We ran MACE-MPA-0 (machine-learned potential) on Ba1 La2 O6 Sn1 [No. 146] (remark: without LO-TO splitting) and found that its ω_max(Γ) is 535 cm-1.